Calculated properties

tetragonal U2Ir2In (P4/mbm) / PBEsol / computed band gap 0.0 eV